First-principles data

| compound | space group | system | theory | remark | result |
|---|---|---|---|---|---|
| HfSSe$_{3}$Sn | - | neutral V$_{Se}$ (site 3 of 3) in a sheet, 24-atom cell | GGA-PBEsol | doubtful | ionization energy 5.75 eV |
| Ti$_{4}$Mo$_{3}$ intermetallic | - | (10-11) slab, about 11 Å thick ({433} on the underlying cubic axes), with Ta for the outermost Ti | HSE | - | density of states within about 0.2 eV of the Fermi level 0.927 states/eV per atom |
| Mg2Cr2O7 | C2/m | (110) surface, 4.9 Å film | LDA | - | work function 5.10 eV |
| Rh$_{3}$Sn$_{7}$ intermetallic | Im-3m | neutral V$_{Rh}$, 40-atom cell, Sn-rich | PET-OMat-S (machine-learned potential) | - | formation energy 0.70 eV |
| Fe9AlGa2 | P-3m1 | - | LDA | - | density of states within about 0.4 eV of the Fermi level 0.837 states/eV per atom; spin polarisation near the Fermi level -19.54 %; largest spin moment on one atom 2.268 μB |
| CoPt$_{2}$Ni$_{4}$ intermetallic | C2/m | (100) facet, 8.4 Å film | MACE-MPA-0 (machine-learned potential) | - | surface energy 2.16 J/m² |
| TiSnS$_{4}$ (titanium tin sulfide) | I-4 | Al$_{Ti}$, 1 in 5 | GGA-PBEsol | doubtful: the moment doesn't fit the electron count, so bands are partly filled on this k-mesh | net spin moment of the cell 0.709 μB; largest spin moment on one atom 0.063 μB |
| CsNa$_{2}$RbS$_{4}$Zn$_{2}$ | C2 | - | HSE | - | energy of mixing from CsNaZnS2 and RbNaZnS2 in the C2/c structure 2.295 meV/atom |